Relaxed structures from a DFT study of In on Pd's site at the 1/2⟨110⟩ edge dislocation in Pd (Fm-3m)

They can include metastable forms and reference structures, such as a clean host or a free molecule. Learned potentials proposed many of the starting structures, and made any amorphous part.

The defect in the dipole's cell (InPd743), relaxed in PBEsol with the first 504 atoms held:
744
Lattice="42.7653 0 0 0.0709 26.8455 2.3746 0 0 9.4982" pbc="T T T"
Pd 19.952 1.072 0.744
Pd 17.099 1.223 0.717
Pd 42.672 1.163 0.729
Pd 2.759 1.301 0.702
Pd 5.615 1.403 0.681
Pd 8.49 1.445 0.675
Pd 11.375 1.429 0.677
Pd 14.242 1.353 0.69
Pd 28.56 7.422 0.691
Pd 31.296 7.415 0.692
Pd 34.032 7.45 0.688
Pd 25.825 7.469 0.686
Pd 36.768 7.527 0.678
Pd 23.094 7.56 0.677
Pd 17.703 7.836 0.699
Pd 2.09 7.926 0.721
Pd 22.799 0.926 0.769
Pd 15.075 7.994 0.783
Pd 4.701 8.055 0.832
Pd 12.482 8.064 0.921
Pd 9.889 8.043 1.013
Pd 7.291 8.064 0.969
Pd 1.243 3.424 1.444
Pd 15.761 3.484 1.424
Pd 4.111 3.552 1.403
Pd 7.01 3.616 1.367
Pd 9.948 3.619 1.358
Pd 12.875 3.589 1.381
Pd 24.288 3.066 1.517
Pd 21.464 3.19 1.493
Pd 18.623 3.336 1.463
Pd 41.16 3.28 1.475
Pd 27.237 9.691 1.487
Pd 29.941 9.666 1.484
Pd 32.646 9.678 1.485
Pd 35.349 9.732 1.488
Pd 24.538 9.759 1.493
Pd 38.043 9.832 1.492
Pd 21.853 9.876 1.502
Pd 19.187 10.027 1.525
Pd 40.721 9.968 1.505
Pd 0.616 10.122 1.538
Pd 16.535 10.191 1.566
Pd 3.267 10.27 1.586
Pd 5.924 10.349 1.65
Pd 13.882 10.313 1.624
Pd 22.004 16.691 1.582
Pd 0.483 16.94 1.633
Pd 19.348 16.853 1.617
Pd 16.674 16.993 1.633
Pd 3.171 17.056 1.639
Pd 5.872 17.128 1.643
Pd 11.281 17.143 1.644
Pd 13.982 17.092 1.639
Pd 8.577 17.154 1.645
Pd 11.226 10.348 1.686
Pd 8.577 10.352 1.699
Pd 8.475 5.786 1.98
Pd 11.438 5.781 2
Pd 14.426 5.729 2.107
Pd 5.493 5.775 2.059
Pd 39.642 5.413 2.242
Pd 20.17 5.457 2.229
Pd 42.453 5.544 2.21
Pd 17.334 5.599 2.187
Pd 2.546 5.68 2.16
Pd 25.754 5.236 2.28
Pd 28.529 5.183 2.29
Pd 31.3 5.176 2.292
Pd 34.073 5.216 2.284
Pd 22.97 5.331 2.259
Pd 36.852 5.298 2.267
Pd 25.925 11.978 2.299
Pd 23.247 12.076 2.317
Pd 20.579 12.222 2.337
Pd 41.996 12.32 2.348
Pd 4.317 26.004 2.342
Pd 12.827 26.043 2.337
Pd 7.152 26.075 2.332
Pd 9.99 26.089 2.332
Pd 17.918 12.384 2.362
Pd 1.894 12.47 2.375
Pd 15.253 12.525 2.39
Pd 4.564 12.58 2.404
Pd 7.238 12.622 2.434
Pd 9.909 12.623 2.443
Pd 12.581 12.602 2.422
Pd 20.831 19.043 2.447
Pd 4.473 19.346 2.444
Pd 15.414 19.299 2.449
Pd 7.209 19.397 2.438
Pd 9.945 19.406 2.438
Pd 12.681 19.374 2.441
Pd 21.361 25.654 2.402
Pd 18.509 25.806 2.376
Pd 1.48 25.888 2.362
Pd 15.665 25.943 2.352
Pd 18.136 19.185 2.457
Pd 1.74 19.254 2.455
Pd 9.933 1.444 3.05
Pd 21.734 7.62 3.048
Pd 38.132 7.58 3.047
Pd 40.849 7.706 3.042
Pd 21.376 0.997 3.132
Pd 18.526 1.148 3.105
Pd 1.333 1.235 3.09
Pd 15.671 1.293 3.078
Pd 4.186 1.359 3.065
Pd 7.05 1.432 3.051
Pd 12.811 1.399 3.056
Pd 27.192 7.44 3.064
Pd 29.928 7.414 3.066
Pd 32.664 7.428 3.065
Pd 24.458 7.51 3.056
Pd 35.4 7.484 3.058
Pd 0.767 7.849 3.065
Pd 19.036 7.759 3.056
Pd 16.382 7.917 3.107
Pd 3.401 8 3.143
Pd 21.947 14.417 3.14
Pd 13.777 8.047 3.224
Pd 19.286 14.579 3.166
Pd 0.533 14.671 3.181
Pd 16.62 14.729 3.186
Pd 3.207 14.797 3.197
Pd 13.942 14.833 3.203
Pd 5.89 14.87 3.212
Pd 8.575 14.893 3.223
Pd 11.259 14.882 3.219
Pd 3.027 21.535 3.233
Pd 16.91 21.475 3.249
Pd 5.805 21.612 3.218
Pd 8.577 21.646 3.212
Pd 11.348 21.633 3.215
Pd 14.124 21.575 3.226
Pd 5.997 8.076 3.279
Pd 19.713 21.346 3.279
Pd 8.589 8.047 3.383
Pd 11.187 8.053 3.356
Pd 8.476 3.621 3.733
Pd 11.417 3.611 3.74
Pd 17.194 3.412 3.819
Pd 42.581 3.352 3.835
Pd 2.674 3.493 3.799
Pd 14.322 3.546 3.776
Pd 5.555 3.595 3.758
Pd 25.695 3.018 3.901
Pd 22.878 3.124 3.88
Pd 39.743 3.211 3.863
Pd 20.046 3.261 3.853
Pd 25.887 9.719 3.865
Pd 28.589 9.673 3.86
Pd 31.293 9.667 3.858
Pd 33.998 9.699 3.861
Pd 23.193 9.812 3.871
Pd 36.698 9.776 3.864
Pd 20.518 9.949 3.886
Pd 39.384 9.897 3.871
Pd 42.053 10.044 3.894
Pd 17.86 10.109 3.918
Pd 1.941 10.2 3.935
Pd 4.595 10.321 3.991
Pd 12.553 10.34 4.032
Pd 15.209 10.262 3.968
Pd 20.678 16.774 3.976
Pd 18.014 16.927 4.001
Pd 1.825 17.003 4.012
Pd 15.33 17.049 4.011
Pd 4.52 17.098 4.015
Pd 7.224 17.146 4.019
Pd 12.632 17.124 4.016
Pd 9.929 17.153 4.02
Pd 21.264 23.466 4.046
Pd 18.42 23.614 4.015
Pd 1.553 23.69 3.998
Pd 15.594 23.741 3.99
Pd 4.367 23.796 3.978
Pd 12.782 23.831 3.973
Pd 7.174 23.86 3.968
Pd 9.977 23.872 3.967
Pd 9.901 10.349 4.076
Pd 7.252 10.355 4.055
Pd 6.989 5.788 4.382
Pd 9.954 5.783 4.352
Pd 12.933 5.767 4.423
Pd 4.006 5.738 4.491
Pd 15.892 5.67 4.529
Pd 24.363 5.279 4.645
Pd 21.572 5.391 4.62
Pd 38.245 5.352 4.63
Pd 18.758 5.527 4.585
Pd 41.043 5.477 4.601
Pd 1.108 5.613 4.563
Pd 27.142 5.204 4.661
Pd 29.914 5.174 4.666
Pd 32.686 5.19 4.664
Pd 35.461 5.252 4.652
Pd 24.585 12.019 4.683
Pd 21.912 12.145 4.7
Pd 40.665 12.242 4.71
Pd 19.249 12.303 4.723
Pd 0.562 12.397 4.736
Pd 42.824 25.82 4.747
Pd 17.086 25.878 4.738
Pd 2.899 25.951 4.726
Pd 5.735 26.046 4.71
Pd 14.246 25.999 4.718
Pd 8.571 26.089 4.706
Pd 11.409 26.073 4.708
Pd 3.228 12.533 4.763
Pd 16.587 12.46 4.75
Pd 5.901 12.609 4.794
Pd 8.574 12.625 4.817
Pd 11.244 12.617 4.81
Pd 13.917 12.572 4.78
Pd 19.489 19.117 4.83
Pd 16.778 19.246 4.829
Pd 3.105 19.305 4.824
Pd 14.048 19.342 4.819
Pd 5.841 19.377 4.815
Pd 8.577 19.406 4.812
Pd 11.313 19.395 4.813
Pd 22.787 25.58 4.791
Pd 19.934 25.73 4.764
Pd 5.615 1.403 5.43
Pd 8.49 1.445 5.424
Pd 11.375 1.429 5.426
Pd 14.242 1.353 5.44
Pd 28.56 7.422 5.44
Pd 31.296 7.415 5.441
Pd 34.032 7.45 5.437
Pd 25.825 7.469 5.435
Pd 36.768 7.527 5.427
Pd 23.094 7.56 5.426
Pd 39.493 7.641 5.417
Pd 20.381 7.686 5.423
Pd 17.703 7.836 5.448
Pd 42.196 7.776 5.423
Pd 22.799 0.926 5.518
Pd 19.952 1.072 5.493
Pd 17.099 1.223 5.466
Pd 42.672 1.163 5.478
Pd 2.759 1.301 5.452
Pd 2.09 7.926 5.47
Pd 15.075 7.994 5.532
Pd 23.279 14.343 5.501
Pd 20.617 14.498 5.528
Pd 41.965 14.597 5.545
Pd 4.701 8.055 5.581
Pd 1.869 14.739 5.564
Pd 17.954 14.658 5.551
Pd 4.548 14.841 5.579
Pd 15.282 14.788 5.569
Pd 7.233 14.886 5.593
Pd 9.917 14.891 5.597
Pd 12.601 14.864 5.586
Pd 18.308 21.413 5.638
Pd 1.634 21.482 5.619
Pd 15.515 21.529 5.611
Pd 4.417 21.579 5.599
Pd 7.191 21.635 5.588
Pd 9.963 21.645 5.587
Pd 12.735 21.609 5.594
Pd 7.291 8.064 5.718
Pd 12.482 8.064 5.67
Pd 21.126 21.276 5.673
Pd 9.889 8.043 5.763
Pd 7.01 3.616 6.116
Pd 9.948 3.619 6.107
Pd 12.875 3.589 6.13
Pd 21.464 3.19 6.242
Pd 18.623 3.336 6.212
Pd 41.16 3.28 6.225
Pd 1.243 3.424 6.193
Pd 15.761 3.484 6.173
Pd 4.111 3.552 6.153
Pd 27.237 9.691 6.236
Pd 29.941 9.666 6.233
Pd 32.646 9.678 6.234
Pd 35.349 9.732 6.237
Pd 24.538 9.759 6.242
Pd 38.043 9.832 6.241
Pd 24.288 3.066 6.266
Pd 21.853 9.876 6.251
Pd 19.187 10.027 6.274
Pd 40.721 9.968 6.254
Pd 0.616 10.122 6.287
Pd 16.535 10.191 6.316
Pd 3.267 10.27 6.336
Pd 22.004 16.691 6.331
Pd 5.771 23.834 6.346
Pd 8.575 23.873 6.341
Pd 11.379 23.858 6.343
Pd 5.924 10.349 6.399
Pd 11.226 10.348 6.435
Pd 13.882 10.313 6.373
Pd 8.577 10.352 6.448
Pd 0.483 16.94 6.382
Pd 19.348 16.853 6.366
Pd 16.674 16.993 6.382
Pd 3.171 17.056 6.388
Pd 5.872 17.128 6.392
Pd 11.281 17.143 6.393
Pd 13.982 17.092 6.388
Pd 8.577 17.154 6.395
Pd 19.839 23.541 6.404
Pd 2.961 23.748 6.362
Pd 17.005 23.681 6.376
Pd 14.187 23.792 6.355
Pd 8.475 5.786 6.729
Pd 11.438 5.781 6.749
Pd 5.493 5.775 6.808
Pd 17.334 5.599 6.937
Pd 2.546 5.68 6.909
Pd 14.426 5.729 6.856
Pd 25.754 5.236 7.029
Pd 28.529 5.183 7.039
Pd 31.3 5.176 7.041
Pd 34.073 5.216 7.034
Pd 22.97 5.331 7.008
Pd 36.852 5.298 7.016
Pd 39.642 5.413 6.991
Pd 20.17 5.457 6.978
Pd 42.453 5.544 6.959
Pd 25.925 11.978 7.048
Pd 23.247 12.076 7.066
Pd 20.579 12.222 7.086
Pd 41.996 12.32 7.097
Pd 17.918 12.384 7.111
Pd 1.894 12.47 7.124
Pd 15.253 12.525 7.139
Pd 18.509 25.806 7.125
Pd 1.48 25.888 7.111
Pd 15.665 25.943 7.102
Pd 4.317 26.004 7.091
Pd 12.827 26.043 7.086
Pd 7.152 26.075 7.082
Pd 9.99 26.089 7.081
Pd 4.564 12.58 7.153
Pd 7.238 12.622 7.183
Pd 9.909 12.623 7.192
Pd 12.581 12.602 7.171
Pd 20.831 19.043 7.196
Pd 18.136 19.185 7.206
Pd 1.74 19.254 7.204
Pd 4.473 19.346 7.193
Pd 15.414 19.299 7.198
Pd 7.209 19.397 7.187
Pd 9.945 19.406 7.187
Pd 12.681 19.374 7.19
Pd 21.361 25.654 7.152
Pd 1.333 1.235 7.839
Pd 15.671 1.293 7.827
Pd 4.186 1.359 7.814
Pd 7.05 1.432 7.799
Pd 9.933 1.444 7.799
Pd 12.811 1.399 7.805
Pd 27.192 7.44 7.813
Pd 29.928 7.414 7.815
Pd 32.664 7.428 7.814
Pd 24.458 7.51 7.805
Pd 35.4 7.484 7.807
Pd 21.734 7.62 7.797
Pd 38.132 7.58 7.796
Pd 40.849 7.706 7.791
Pd 0.767 7.849 7.814
Pd 19.036 7.759 7.804
Pd 21.376 0.997 7.88
Pd 18.526 1.148 7.854
Pd 16.382 7.917 7.856
Pd 3.401 8 7.892
Pd 21.947 14.417 7.889
Pd 19.286 14.579 7.915
Pd 0.533 14.671 7.93
Pd 16.62 14.729 7.935
Pd 3.207 14.797 7.946
Pd 13.777 8.047 7.973
Pd 5.997 8.076 8.028
Pd 13.942 14.833 7.953
Pd 5.89 14.87 7.961
Pd 8.575 14.893 7.972
Pd 11.259 14.883 7.968
Pd 19.713 21.346 8.029
Pd 3.027 21.535 7.982
Pd 16.91 21.475 7.998
Pd 5.805 21.612 7.967
Pd 8.577 21.646 7.961
Pd 11.348 21.633 7.964
Pd 14.124 21.575 7.975
Pd 8.589 8.047 8.132
Pd 11.187 8.053 8.105
Pd 2.674 3.493 8.548
Pd 14.322 3.546 8.525
Pd 5.555 3.595 8.507
Pd 8.476 3.621 8.482
Pd 11.417 3.611 8.489
Pd 22.878 3.124 8.629
Pd 39.743 3.211 8.612
Pd 20.046 3.261 8.602
Pd 17.194 3.412 8.568
Pd 42.581 3.352 8.584
Pd 25.887 9.719 8.614
Pd 28.589 9.673 8.609
Pd 31.293 9.667 8.607
Pd 33.998 9.699 8.61
Pd 23.193 9.812 8.62
Pd 36.698 9.776 8.613
Pd 20.518 9.949 8.635
Pd 39.384 9.897 8.62
Pd 42.053 10.044 8.642
Pd 25.695 3.018 8.65
Pd 17.86 10.109 8.667
Pd 1.941 10.2 8.684
Pd 4.595 10.321 8.74
Pd 15.209 10.262 8.717
Pd 20.678 16.774 8.725
Pd 18.014 16.927 8.75
Pd 1.553 23.69 8.748
Pd 15.594 23.741 8.739
Pd 4.367 23.796 8.727
Pd 12.782 23.831 8.722
Pd 7.174 23.86 8.717
Pd 9.977 23.872 8.716
Pd 9.901 10.349 8.825
Pd 12.553 10.34 8.781
Pd 7.252 10.355 8.804
Pd 1.825 17.003 8.761
Pd 15.33 17.049 8.76
Pd 4.52 17.098 8.764
Pd 7.224 17.146 8.768
Pd 12.632 17.124 8.765
Pd 9.929 17.153 8.769
Pd 21.264 23.466 8.795
Pd 18.42 23.614 8.764
Pd 6.989 5.788 9.131
Pd 9.954 5.783 9.101
Pd 4.006 5.738 9.24
Pd 12.933 5.767 9.172
Pd 18.758 5.527 9.334
Pd 1.108 5.613 9.312
Pd 15.892 5.67 9.278
Pd 27.142 5.204 9.41
Pd 29.914 5.174 9.415
Pd 32.686 5.19 9.413
Pd 24.363 5.279 9.394
Pd 35.461 5.252 9.401
Pd 21.572 5.391 9.368
Pd 38.245 5.352 9.379
Pd 41.043 5.477 9.35
Pd 24.585 12.02 9.431
Pd 21.912 12.145 9.449
Pd 40.665 12.242 9.459
Pd 19.249 12.303 9.472
Pd 0.562 12.397 9.485
Pd 3.228 12.533 9.512
Pd 16.587 12.46 9.499
Pd 5.901 12.609 9.543
Pd 13.917 12.572 9.529
Pd 22.787 25.58 9.54
Pd 19.934 25.73 9.513
Pd 42.824 25.82 9.496
Pd 17.086 25.878 9.487
Pd 2.899 25.951 9.474
Pd 5.735 26.046 9.459
Pd 14.246 25.999 9.467
Pd 8.571 26.089 9.455
Pd 11.409 26.073 9.457
Pd 8.574 12.625 9.566
Pd 11.244 12.617 9.559
Pd 19.489 19.117 9.579
Pd 16.778 19.246 9.578
Pd 3.105 19.305 9.573
Pd 14.048 19.342 9.568
Pd 5.841 19.377 9.564
Pd 8.577 19.406 9.561
Pd 11.313 19.395 9.562
Pd 39.493 7.641 10.166
Pd 20.381 7.686 10.172
Pd 42.196 7.776 10.172
Pd 23.279 14.343 10.25
Pd 20.617 14.498 10.277
Pd 41.965 14.597 10.294
Pd 1.869 14.739 10.313
Pd 17.954 14.658 10.3
Pd 4.548 14.841 10.328
Pd 15.282 14.788 10.318
Pd 7.233 14.886 10.342
Pd 9.917 14.891 10.346
Pd 12.601 14.864 10.335
Pd 4.417 21.579 10.348
Pd 7.191 21.635 10.337
Pd 9.963 21.645 10.336
Pd 12.735 21.609 10.343
Pd 21.126 21.276 10.422
Pd 18.308 21.413 10.386
Pd 1.634 21.482 10.368
Pd 15.515 21.529 10.36
Pd 2.961 23.748 11.111
Pd 17.005 23.681 11.125
Pd 5.771 23.834 11.095
Pd 14.187 23.792 11.104
Pd 8.575 23.873 11.09
Pd 11.379 23.858 11.092
Pd 19.839 23.541 11.153
Pd 31.312 0.734 0.793
Pd 25.635 0.812 0.79
Pd 28.468 0.752 0.798
Pd 34.151 0.784 0.787
Pd 36.991 0.891 0.775
Pd 39.828 1.019 0.753
Pd 29.904 2.948 1.536
Pd 27.098 2.984 1.533
Pd 32.707 2.966 1.532
Pd 35.514 3.036 1.521
Pd 38.331 3.147 1.501
Pd 24.654 16.54 1.533
Pd 27.31 16.466 1.47
Pd 32.611 16.451 1.46
Pd 35.272 16.493 1.525
Pd 37.924 16.633 1.577
Pd 40.579 16.793 1.615
Pd 28.666 18.753 2.149
Pd 31.261 18.753 2.136
Pd 28.609 11.931 2.285
Pd 31.293 11.924 2.284
Pd 33.978 11.952 2.296
Pd 36.662 12.033 2.309
Pd 39.334 12.165 2.325
Pd 33.868 18.717 2.252
Pd 26.079 18.757 2.274
Pd 36.465 18.828 2.378
Pd 23.478 18.881 2.393
Pd 39.104 18.985 2.445
Pd 32.838 25.392 2.448
Pd 24.214 25.512 2.43
Pd 35.711 25.485 2.435
Pd 38.557 25.603 2.408
Pd 41.403 25.747 2.384
Pd 41.79 19.128 2.462
Pd 27.071 25.416 2.45
Pd 29.939 25.389 2.457
Pd 38.407 0.949 3.139
Pd 41.249 1.091 3.116
Pd 27.285 14.208 3.081
Pd 29.957 14.189 3.063
Pd 32.628 14.191 3.078
Pd 35.304 14.24 3.108
Pd 24.612 14.28 3.112
Pd 37.973 14.363 3.134
Pd 29.895 0.729 3.169
Pd 27.054 0.771 3.17
Pd 32.732 0.751 3.162
Pd 35.567 0.827 3.155
Pd 24.218 0.864 3.156
Pd 40.634 14.518 3.159
Pd 22.55 21.201 3.323
Pd 37.364 21.152 3.327
Pd 40.206 21.289 3.288
Pd 0.242 21.421 3.258
Pd 34.433 21.038 3.434
Pd 25.459 21.075 3.407
Pd 28.435 21.031 3.505
Pd 31.39 21.025 3.539
Pd 28.638 16.461 3.819
Pd 31.287 16.457 3.813
Pd 31.306 2.949 3.91
Pd 28.503 2.957 3.91
Pd 34.11 2.994 3.902
Pd 36.921 3.086 3.886
Pd 25.982 16.492 3.877
Pd 33.941 16.457 3.872
Pd 23.329 16.609 3.934
Pd 36.598 16.558 3.928
Pd 39.249 16.714 3.973
Pd 41.911 16.868 4.001
Pd 41.493 23.556 4.025
Pd 27.008 23.223 4.127
Pd 29.93 23.199 4.145
Pd 32.882 23.196 4.127
Pd 24.124 23.32 4.087
Pd 35.786 23.279 4.089
Pd 38.649 23.412 4.052
Pd 29.967 18.767 4.497
Pd 27.376 18.747 4.579
Pd 32.566 18.741 4.552
Pd 27.266 11.947 4.665
Pd 29.951 11.924 4.657
Pd 32.636 11.932 4.663
Pd 35.321 11.985 4.678
Pd 37.999 12.095 4.691
Pd 24.785 18.807 4.715
Pd 35.159 18.761 4.691
Pd 37.774 18.909 4.794
Pd 22.162 18.963 4.802
Pd 40.44 19.058 4.832
Pd 0.379 19.193 4.834
Pd 28.507 25.388 4.829
Pd 31.397 25.372 4.82
Pd 34.272 25.421 4.812
Pd 25.641 25.456 4.818
Pd 37.131 25.535 4.795
Pd 39.98 25.674 4.771
Pd 28.621 14.193 5.442
Pd 31.292 14.186 5.441
Pd 28.477 0.741 5.544
Pd 31.314 0.731 5.542
Pd 25.638 0.81 5.539
Pd 34.149 0.781 5.535
Pd 36.984 0.883 5.521
Pd 39.826 1.018 5.502
Pd 25.948 14.235 5.47
Pd 33.967 14.205 5.469
Pd 36.64 14.296 5.496
Pd 39.304 14.44 5.521
Pd 41.608 21.357 5.647
Pd 23.994 21.131 5.732
Pd 35.926 21.086 5.737
Pd 38.792 21.22 5.679
Pd 26.95 21.042 5.839
Pd 29.902 21.027 5.904
Pd 32.909 21.024 5.86
Pd 38.33 3.145 6.249
Pd 27.31 16.468 6.219
Pd 29.962 16.457 6.181
Pd 32.612 16.451 6.211
Pd 29.905 2.946 6.284
Pd 27.1 2.982 6.28
Pd 32.707 2.965 6.282
Pd 35.514 3.035 6.269
Pd 24.654 16.54 6.282
Pd 35.271 16.498 6.276
Pd 37.923 16.636 6.327
Pd 40.578 16.793 6.364
Pd 37.22 23.341 6.444
Pd 22.692 23.39 6.44
Pd 40.073 23.484 6.413
Pd 0.142 23.625 6.385
Pd 28.463 23.204 6.515
Pd 31.41 23.186 6.507
Pd 34.341 23.222 6.477
Pd 25.562 23.261 6.484
Pd 28.671 18.754 6.9
Pd 31.268 18.753 6.878
Pd 28.608 11.93 7.033
Pd 31.293 11.922 7.033
Pd 33.979 11.951 7.045
Pd 33.86 18.73 6.987
Pd 26.083 18.759 7.023
Pd 36.662 12.033 7.058
Pd 39.334 12.166 7.074
Pd 36.459 18.832 7.128
Pd 23.48 18.881 7.142
Pd 41.403 25.747 7.133
Pd 39.1 18.986 7.194
Pd 41.788 19.128 7.21
Pd 27.073 25.413 7.2
Pd 29.956 25.369 7.198
Pd 32.837 25.393 7.186
Pd 24.214 25.512 7.18
Pd 35.699 25.47 7.179
Pd 38.554 25.601 7.158
Pd 27.284 14.208 7.829
Pd 29.954 14.181 7.81
Pd 32.628 14.189 7.826
Pd 29.893 0.732 7.918
Pd 32.732 0.747 7.915
Pd 27.056 0.77 7.917
Pd 35.567 0.829 7.904
Pd 24.219 0.864 7.904
Pd 38.405 0.949 7.886
Pd 41.249 1.09 7.864
Pd 35.306 14.24 7.857
Pd 24.612 14.28 7.861
Pd 37.974 14.364 7.883
Pd 40.635 14.517 7.908
Pd 40.206 21.289 8.037
Pd 0.242 21.421 8.006
Pd 22.549 21.201 8.071
Pd 37.366 21.151 8.079
Pd 34.446 21.037 8.153
Pd 25.458 21.075 8.156
Pd 28.436 21.029 8.26
Pd 31.397 21.02 8.257
Pd 36.921 3.088 8.635
Pd 31.283 16.445 8.561
Pd 25.982 16.492 8.626
Pd 28.637 16.458 8.567
Pd 33.942 16.461 8.617
Pd 31.306 2.949 8.658
Pd 28.502 2.959 8.658
Pd 34.11 2.994 8.651
Pd 23.329 16.609 8.683
Pd 36.599 16.558 8.677
Pd 39.25 16.715 8.722
Pd 41.911 16.868 8.749
Pd 24.124 23.319 8.836
Pd 35.784 23.277 8.835
Pd 38.649 23.412 8.804
Pd 41.493 23.556 8.774
Pd 27.009 23.222 8.878
Pd 29.937 23.195 8.89
Pd 32.882 23.203 8.859
Pd 29.97 18.761 9.246
Pd 27.376 18.744 9.329
Pd 32.569 18.732 9.29
Pd 27.266 11.947 9.415
Pd 29.95 11.922 9.406
Pd 32.635 11.932 9.413
Pd 35.321 11.985 9.426
Pd 37.999 12.094 9.44
Pd 35.163 18.761 9.442
Pd 24.784 18.807 9.464
Pd 37.778 18.909 9.544
Pd 37.128 25.534 9.543
Pd 39.98 25.674 9.52
Pd 22.162 18.963 9.551
Pd 40.443 19.058 9.581
Pd 0.381 19.193 9.582
Pd 28.511 25.387 9.575
Pd 31.397 25.374 9.573
Pd 34.271 25.422 9.563
Pd 25.642 25.455 9.566
Pd 25.948 14.235 10.219
Pd 28.62 14.192 10.192
Pd 31.291 14.184 10.19
Pd 33.966 14.207 10.216
Pd 36.641 14.292 10.244
Pd 39.304 14.439 10.27
Pd 38.8 21.221 10.43
Pd 41.611 21.356 10.396
Pd 23.99 21.131 10.481
Pd 35.935 21.086 10.483
Pd 26.939 21.042 10.586
Pd 29.896 21.028 10.647
In 32.904 21.03 10.614
Pd 29.961 16.456 10.929
Pd 0.143 23.626 11.135
Pd 34.35 23.236 11.235
Pd 25.56 23.262 11.232
Pd 37.221 23.344 11.194
Pd 22.691 23.39 11.189
Pd 40.076 23.485 11.162
Pd 28.465 23.208 11.264
Pd 31.395 23.207 11.27
